| compound | case | functional | remark | IR intensity per cell with the field normal to the surface [km/mol] |
|---|---|---|---|---|
| α-cristobalite SiO2(101) slab bearing 4.9 single silanols (≡Si-OH) per square nanometer of surface | band of the twist of CH2 bonded to two C (mixed with the rock of CH2 bonded to C and N; the lower in wavenumber of 2 such; one mode per cell) at the reacting site after the step O-H* + SiMe3(NC4H8) → O-SiMe2(NC4H8)* + CH4, cell area 1.6 nm² | r2SCAN+rVV10 | not checked against measurements; the product may have lower forms | 0.3 |